Computed values

Crystal, Case, Theory, Remark, In 3d ⟨ΔEb⟩ over 4 In sites (zero at the mean In binding energy of the film without defects) [eV], Lowest In 3d chemical shift from the mean indium binding energy in the defect-free film (4 sites where the atom is indium) [eV], "Eb(In 3d, highest of 4 In sites) − Eb(In 3d, defect-free film mean) [eV]"
glassy InGaZnO4, nearest metal to an H on metal at an O vacancy holding two H (charge +2), HSE06 ΔSCF on r²SCAN geometries, "not checked against measurements; a learned potential made the glass; without the cell's charged background, about 0.2 eV higher per unit of positive charge; some sites aren't minima in HSE06", 0.28, 0.00, 0.55